Computed values

Formula	Space group	Case	Method	Remark	Mean outward shift of the defect site's first shell of neighbours [Å]	Largest shift of a host atom [Å]
table salt (NaCl)	-	neutral vacant Na site, 32-atom host supercell	DFT (PBEsol)	-	0.084	0.084
C15b HfNi5	-	neutral vacant Ni site (16-fold site), 24-atom host supercell	DFT (PBEsol)	-	0.015	0.026
monoclinic InSb3Te6	Cm	neutral vacant Sb site (site 3 of 3), 30-atom host supercell	r2SCAN+D3(BJ)	-	-0.010	0.207
Mg2GaAl3O8	Cm	neutral O vacancy (site 8 of 8), 28-atom cell	DFT (PBEsol)	-	-0.129	0.610
hexagonal NbSiC2	P6_3mc	neutral vacant Si site, 32-atom host supercell	DFT (PBEsol)	-	0.184	0.222
hexagonal VW2N3	P-6m2	neutral W-on-vanadium antisite defect, 24-atom host supercell	DFT (PBEsol)	-	0.021	0.033
monoclinic Ga3Al5N3As5	Cm	neutral N-on-As antisite defect (site 3 of 5), 32-atom host supercell	DFT (PBEsol)	-	-0.371	0.429
hexagonal AuCu3	P-6m2	neutral vacant Au site, 36-atom host supercell	DFT (PBEsol)	-	-0.053	0.074
monoclinic Al3AsSb2	Cm	neutral Al-on-As antisite defect, 30-atom host supercell	DFT (PBEsol)	-	0.064	0.125
trigonal Au5CuSn6	P-3m1	neutral vacant Au site (site 3 of 3), 36-atom host supercell	DFT (r2SCAN)	-	-0.116	0.150
monoclinic W2Mo2S7Se	Cm	neutral Se-on-W antisite defect (next to 6 S), 24-atom host supercell	PBE+D3(BJ)	-	0.071	0.124
tetragonal SrCu2Ge2	I4/mmm	neutral vacant Cu site, 25-atom host supercell	DFT (PBEsol)	-	-0.045	0.099
monoclinic BiSb3Te6	Cm	neutral vacant Te site (site 4 of 6), 30-atom host supercell	PBE+D3(BJ)	-	-0.208	0.276
HfCoNiSi2	C2/m	neutral Co-on-Hf antisite, 30-atom cell	DFT (r2SCAN)	-	0.002	0.055
Ba2ZnMoO6	Fm-3m	neutral Mo vacancy, 40-atom cell	DFT (r2SCAN)	-	0.272	0.272
trigonal Ba3ZrSn2O9	P-3m1	neutral vacant Ba site (site 2 of 2), 45-atom host supercell	DFT (PBEsol)	-	0.115	0.147
rhombohedral Mg2CdZnS4	R3m	neutral vacant Mg site (site 2 of 2), 32-atom host supercell	DFT (r2SCAN)	-	0.075	0.099
FeAs2	Pnnm	neutral As-on-Fe antisite, 24-atom cell	DFT (PBEsol)	-	0.195	0.233
L10 MnPd	P4/mmm	neutral Mn-on-Pd antisite defect, 32-atom host supercell	DFT (PBE)	-	-0.007	0.063
cubic BaPtAs	P2_13	neutral vacant Pt site, 24-atom host supercell	DFT (PBEsol)	-	-0.019	0.070
cubic In4PN3	P-43m	neutral vacant In site, 32-atom host supercell	DFT (PBE)	-	0.145	0.663
Ga2Al3As5	P1	neutral Ga vacancy (site 1 of 2), 30-atom cell	DFT (PBEsol)	-	-0.272	0.283
TaNbN2	P-6m2	neutral N vacancy, 36-atom cell	DFT (LDA)	-	0.008	0.013
cubic KSb2	Fd-3m	neutral vacant K site, 24-atom host supercell	DFT (PBEsol)	doubtful: the cell's symmetry or starting geometry may have kept it from a lower structure	-0.058	0.121